Simulation summary

Formula; Symmetry; Functional; Remark; ΔH_mix relative to KNaSe (F-43m) and CsNaSe (F-43m) [meV atom⁻¹]
tetragonal CsKNa2Se2; P-4m2, #115; r2SCAN; doubtful: the cell and its end members may not have kept one structure; 9.417